DFT results

[r²SCAN] VTa3Ca3N8 (space group R-3m, no. 166): volume = 12.4 Å3/atom
[r²SCAN] GaIr5W4 (space group P4/mmm, no. 123): W 5d orbital occupancy per atom = 4.9, occupied W 5d band center relative to the Fermi level = -3.39 eV, Ir 5d orbital occupancy per atom = 7.9, occupied Ir 5d band center relative to the Fermi level = -3.73 eV, Ga 4s orbital occupancy per atom = 1.0, occupied Ga 4s band center relative to the Fermi level = -8.41 eV